Calculated properties

crystal, case, functional, remark, result
"TiN(111), with a full layer of O in the places of the next N, and H on one O in three", "reaction C5H13O3Si* + H2 → C5H14O3Si + H* at a full inhibitor layer of trimethoxy(propyl)silane (bound by Si(nPr)(OMe)3 + H* → SiC5H13O2* + CH4O; 1.8 per nm²), 1.62 nm² cell", rev-vdW-DF2//r²SCAN+rVV10, r2SCAN+rVV10 missed its lab check on layers' densities and losses, activation barrier (from the adsorbed state) 2.49 eV; transition-state energy (relative to the separated reactants) 2.38 eV; reaction energy (from the separated reactants to the adsorbed products) 1.23 eV; reaction energy (from the separated reactants to the separated products) 2.38 eV; desorption energy of the gaseous product 1.15 eV
a-HfO2 slab with 6.7 surface OH per nm², "reaction OctPO3H2 → C8H18O3P* + H* (by O-H scission; OctPO3H2 = octylphosphonic acid), A = 2.39 nm² per cell", ωB97M-V//r²SCAN+rVV10, r2SCAN+rVV10 missed its lab check on barriers; a lower path may exist; one patch of a glass that a learned potential made, activation barrier (from the adsorbed state) 0.06 eV; transition-state energy (relative to the separated reactants) -2.27 eV